- Sm2Te3 (Pnma), (013) surface: band alignment in G0W0 (on r²SCAN's bands) (remark: 4f levels left out) quasiparticle ionisation energy (IE) from G_0W_0 5.20 eV, G0W0 electron affinity of the most stable surface 4.51 eV
- trigonal Au₃Pb₂ (P3̄m1), (0001) surface plane: r²SCAN+rVV10 work function Φ 3.76 eV
- cubic Sr₇Cu₄₄As₂₃ (Fm3̄m): DFT-r2SCAN shear modulus G 35 GPa, elastic modulus (E) 94 GPa
- SrAu2Zn4 (Pnma): DFT-r2SCAN mass per unit volume 9.63 g/cm3, decomposition energy (negative if stable) 45 meV atom⁻¹, cohesive energy (E_coh) 2.45 eV atom⁻¹, density of states at the Fermi level 0.30 per eV per atom